First-principles data

An O atom (neighbours Ga at 1.82 Å (which has 4 O), Ga at 1.86 Å (4 O), Zn at 1.98 Å (5 O); 3.28 Å from the defect) at an O vacancy (charge 0; the missing O was bonded to 2 In and 2 Zn; nearest metals In at 1.4 Å, Zn at 2.0 Å, Zn at 2.0 Å, Zn at 3.3 Å and Ga at 3.3 Å) in amorphous InGaZnO4 (cooled at 270 K/ps) (1 eV broadening, energy scale calibrated to ZnO's measured peak) was studied in r²SCAN with a full core hole (remark: not checked against measurements; a learned potential made the glass; the structure isn't a minimum in HSE06; includes a lasting rearrangement of the glass), where its σ_abs at the only O K-edge peak equals 1.18 Mb.